Computed values

When the complex formed by F incorporated on the O sublattice and F incorporated on the O sublattice (FO–FO) in rutile TiO<sub>2</sub> (P4<sub>2</sub>/mnm, No. 136) (charge 0, spin 1, about C2 symmetry, nucleus: Ti with 6 O at 1.91 to 2.00 Å, 3.56 Å from the atom with the most spin, mean of 2 alike) is calculated with HSE06 (remark: not checked against measurements), the ⁴⁷Ti quadrupolar coupling constant is -14.9 MHz and the EFG asymmetry parameter η is 0.27.